According to TASK, As4Te3S3 [Cm] ((001) biaxial strain, ε_∥ = +2.4%, ε_⊥ = 0) has a theoretical energy gap of 0.97 eV.
According to DFT-r2SCAN, Zr2TeSe [Pmc21] has a theoretical energy gap of 0.00 eV.
At the DFT-r2SCAN level, MgZn5Se6 [R3] (on the lattice of MgCd5Se6) shows a theoretical energy gap of 1.29 eV.
According to DFT-r2SCAN, In2Ga5P7 [R3m] has a theoretical energy gap of 1.27 eV.
According to B3LYP, SrZnYTaO6 [F-43m] has a theoretical energy gap of 4.48 eV.
According to DFT-r2SCAN, Al2TeS [P4/mmm] (in the unit cell of Hg2TeS) has a theoretical energy gap of 0.00 eV.
According to DFT-PBEsol, Ge4SeTe3 [Cm] (+3.6% shear strain between [010] and [001]) has a theoretical energy gap of 0.15 eV.
According to AM05, Rb3CoH6 [Fm-3m] has a theoretical energy gap of 1.74 eV.